{"formula": "RhHfGe", "sg": "P-62m, hexagonal", "case": "r2SCAN-relaxed structure", "xc": "LAK + Boltzmann transport with a constant mean free path", "remark": "the same calculation in r2SCAN missed its lab check", "apparent carrier density from the size of the mean Hall coefficient at 295 K [×10²² cm⁻³]": 1.49, "Hall mobility at 295 K per nm of mean free path [cm²/(V s)]": 2.13}
{"formula": "the gas-phase dissociation GeMeBr⁻ → GeBr⁻ + CH3", "xc": "ωB97M-V//ωB97X-D3(BJ)", "remark": "not checked against measurements", "dissociation energy at 0 K [eV]": 2.45}
{"formula": "perovskite BaTiO3 with 2 Ga for Ti and 1 O vacancy in 8 formula units", "case": "lowest arrangement found, stress-free, space group P4mm", "xc": "DD-PBE0 on r2SCAN+rVV10 geometries", "remark": "not checked against measurements", "calculated band gap [eV]": 3.8}
{"formula": "amorphous indium gallium zinc oxide with an atomic ratio of In:Ga:Zn = 1:1:4", "case": "O atom (bonded to 3 In and 1 Zn at 2.15 to 2.32 Å), pristine, quenched model 4", "xc": "HSE06 on r2SCAN geometries", "remark": "such values missed their lab check; a learned potential made the glass", "quadrupole coupling C_Q of ¹⁷O [MHz]": 2.60}
{"formula": "gas-phase reaction ZnH2 → Zn + H2", "xc": "ωB97M-V//PBE0-D3(BJ)", "remark": "not checked against measurements; spin-contaminated", "activation enthalpy at 298 K (one step) [kJ/mol]": 335.6, "Gibbs energy of activation at 298 K and 1 bar (one step) [kJ/mol]": 329, "Gibbs energy of activation at 500 K and 1 bar (one step) [kJ/mol]": 325, "Gibbs energy of activation at 700 K and 1 bar (one step) [kJ/mol]": 321}
{"formula": "TaN (tantalum mononitride)", "sg": "P-6m2, hexagonal", "case": "self-supporting film (orientation (11-20), thickness 1.17 nm), at 300 K, for charge transport in the [1-100] direction in a slab of 8 atomic planes", "xc": "r²SCAN", "remark": "not checked against measurements; magnetic here, unlike the bulk, perhaps spuriously; functionals differ widely on its moments; another spin state competes", "ballistic conductance per width [G₀/nm]": 2.36, "ballistic conductance per cross-sectional area [×10¹⁵ S/m²]": 0.156, "ratio to the bulk's ballistic conductance per area": 4.36, "ratio to the bulk's conductivity (at the same constant relaxation time)": 2.11, "share of the ballistic conductance in the majority spin channel [%]": 53}
{"formula": "zinc-blende GeSi", "sg": "F-43m", "case": "Ru on Si's site, ordered model, neutral", "xc": "r2SCAN + T-matrix", "remark": "not checked against measurements; the real, disordered material conducts heat much less well", "resonant phonon-scattering frequency [THz]": 2.3}
{"formula": "amorphous HfF4", "case": "reaction Hf(py)2* + 4 F* → Hf vacancy + HfF4(py)2(g) (py = pyridine) at a top Hf atom (originally bonded to 6 F), 1.39 nm² cell", "xc": "HSE06-D3(BJ)//r2SCAN+rVV10", "remark": "not checked against measurements; a state may be metastable; one site of one small amorphous model", "desorption energy of the etch product [eV]": 3.33}